compound & space group & theory & bulk modulus [GPa] \\
\hline
Sc2Pd3Ag3 & Pmmm & DFT (r2SCAN) & 126 \\